Computed values

r²SCAN+rVV10 gives the band of the O-H stretch of weakly hydrogen-bonded OH bonded to Si (the lower in wavenumber of 2 such; one mode per cell) at the reacting site after the step Sn-O-H* + HfCl4 → Sn-O-HfCl3* + HCl (earlier: SnCl4 binds at O-H and loses Cl as HCl, then H2O replaces the grafted group's Cl with OH, releasing HCl (three times)) on alpha-cristobalite SiO$_2$ (101) surface carrying 4.9 × 10¹⁴ single silanols/cm² (supercell cross-section 1.6 nm²) (remark: such values missed their lab check in r2SCAN+rVV10; the product may have lower forms) a harmonic vibrational frequency of 3699 cm^-1 and a harmonic band position after H → D exchange of 2694 cm^-1.
PBEsol predicts that the band of the antisymmetric Hf-O stretch of O bonded to two Hf (one mode per cell) at the reacting site after the step HfCl3* → HfCl2* + Cl* (earlier: HfCl4 dissociates at its bond to Cl) on pristine m-HfO$_2$(-111) surface (supercell cross-section 1.3 nm²) (remark: such values missed their lab check in r2SCAN+rVV10; the product may have lower forms) has a harmonic vibrational frequency of 755 cm^-1.
PBEsol predicts that the band of the bend of OH bonded to Al and Hf (the lower in wavenumber of 2 such; one mode per cell) at the reacting site after the step O-H* + HfCl4 → O-HfCl3* + HCl on AlN(10-10) passivated with one OH group on every outermost Al and one H atom on every outermost N (supercell cross-section 0.9 nm²) (remark: the product may have lower forms; less sure, as it couples to atoms that were held) has a harmonic vibrational frequency of 720 cm^-1.
PBEsol predicts that the band of the Ir-F stretch of F bonded to Ir (one mode per cell) at the reacting site after the step MoF6 → MoF5* + F* on pristine Ir(111) slab (supercell cross-section 1.0 nm²) (remark: such values missed their lab check in r2SCAN+rVV10; the product may have lower forms) has a harmonic vibrational frequency of 552 cm^-1.
r2SCAN predicts that O substituting for As complexed with B substituting for Ga (O$_\text{As}$–B$_\text{Ga}$) in GaAs (charge -1, Cs symmetry, local vibrational mode: the 4th highest of 4) has a harmonic frequency of 377 cm^-1, a harmonic vibrational frequency with the defect's ¹¹B replaced by ¹⁰B of 387 cm^-1 and a ¹⁸O-labelled mode wavenumber in the harmonic approximation (label replacing the ¹⁶O of the defect) of 371 cm^-1.
r²SCAN+rVV10 gives the band of the Si-O stretch of O bonded to Ga and Si (mixed with the Ga-O stretch of O bonded to Ga and Si; one mode per cell) at the reacting site after the step O-H* + SiH3(NiPr2) → O-SiH3* + HNiPr2 on a-InGaZnO$_4$ with 6.9 surface OH sites per nm² (supercell cross-section 1.2 nm²) (remark: such values missed their lab check in r2SCAN+rVV10; one small patch, and a learned potential made the glass; the product may have lower forms) a harmonic vibrational frequency of 1019 cm^-1 and a harmonic band position after H → D exchange of 1008 cm^-1.
r²SCAN+rVV10 predicts that the band of the bend of OH bonded to two Al (the highest in wavenumber of 3 such; 6 modes per cell) at the reacting site before the step O-H* + HfBr4 → O-HfBr3* + HBr on hydroxylated α-Al2O3(0001), with 15.3 bridging OH per nm² (1.4 nm² cell) (remark: such values missed their lab check in r2SCAN+rVV10) has an intensity-weighted ⟨ν̃_harm⟩ of 921 cm^-1 and a harmonic band position after H → D exchange of 694 cm^-1.
PBEsol predicts that the band of the N-H stretch of hydrogen-bonded NH2 bonded to Hf and Si (the higher in wavenumber of 2 such; one mode per cell) at the reacting site before the step N-HfCl2(NH2)* + NH3 → N-HfCl(NH2)2* + HCl (earlier: HfCl4 binds at N-H and loses Cl as HCl, then NH3 replaces the grafted group's Cl with NH2, releasing HCl) on β-Si$_3$N$_4$(0001) with 6.0 NH$_2$/nm² and 6.0 NH/nm² (supercell cross-section 1.5 nm²) (remark: such values missed their lab check in r2SCAN+rVV10) has a harmonic vibrational frequency of 3230 cm^-1.